Simulation summary

[GGA-PBEsol] Zn₂PI, freestanding sheet: computed electronic band gap = 1.09 eV